Calculated properties

1. CaGa₄O₇ in C2/c, carbon-for-oxygen substitution (CO) (site 2 of 4), 7.14% C doping: DD-PBE0 calculated widest gap near the Fermi level 4.791 eV, calculated gap between filled and empty levels 4.791 eV, net spin moment of the cell 2 μB, largest spin moment on one atom 0.838 μB
2. NbVCo₂Ge₂ in Pm, neutral antisite niobium on the vanadium sublattice (Nb_V) (site 2 of 4), 48 atoms/cell: HSE06 hybrid DFT calculated widest gap near the Fermi level 1.586 eV, calculated gap between filled and empty levels 1.586 eV
3. Hf₃SnO₈ in P2, indium-for-hafnium substitution (InHf) (site 1 of 3), 1 in every 6 substituted: r2SCANh calculated widest gap near the Fermi level 4.700 eV, calculated gap between filled and empty levels 0.000 eV, net spin moment of the cell 1 μB, largest spin moment on one atom 0.204 μB
4. Pb₃Ga₃Ge₂SbO₁₄ in P321, copper-for-lead substitution (CuPb), 1 in every 6 substituted: DD-r2SCANH (remark: doubtful) calculated widest gap near the Fermi level 4.029 eV
5. MgB2S4 in I4/m, neutral Mg vacancy, 56-atom cell: HSE06 hybrid DFT (remark: doubtful: the moment doesn't fit the electron count, so bands are partly filled on this k-mesh) calculated widest gap near the Fermi level 2.586 eV, calculated gap between filled and empty levels 0.000 eV, net spin moment of the cell 1.25 μB, largest spin moment on one atom 0.143 μB
6. Cd₄Al₆O₁₂S in I4̄3m, neutral antisite cadmium on the aluminum sublattice (CdAl), 46 atoms/cell: HISS calculated widest gap near the Fermi level 3.495 eV, net spin moment of the cell 1 μB, largest spin moment on one atom 0.187 μB
7. KCrSeTe in R3m, neutral selenium vacancy (VSe), 28 atoms/cell: GGA-PBEsol calculated widest gap near the Fermi level 0.288 eV, calculated gap between filled and empty levels 0.000 eV
8. Tl₂GeF₆ (thallium hexafluorogermanate) in Fm3̄m, oxygen-for-fluorine substitution (OF), 1 in every 24 substituted: r2SCANh (remark: doubtful: the cell's symmetry or starting geometry may have kept it from a lower structure) calculated widest gap near the Fermi level 3.540 eV
9. Zr3SnO8 in P-43m, In substituting for Zr, 1 in 12: LMBJ calculated widest gap near the Fermi level 4.979 eV, calculated gap between filled and empty levels 0.000 eV
10. TlCuHfS₃ in Cmcm, zirconium-for-hafnium substitution (ZrHf), 1 in every 6 substituted: HSE06 hybrid DFT calculated widest gap near the Fermi level 1.679 eV, calculated gap between filled and empty levels 1.679 eV
11. gamma-nickel orthosilicate: LDA+U calculated widest gap near the Fermi level 2.468 eV, calculated gap between filled and empty levels 2.468 eV
12. AlICl₆ in P2₁, tellurium-for-chlorine substitution (TeCl) (site 6 of 6), 1 in every 24 substituted: DSH calculated widest gap near the Fermi level 3.032 eV, calculated gap between filled and empty levels 3.032 eV, net spin moment of the cell 1 μB, largest spin moment on one atom 0.520 μB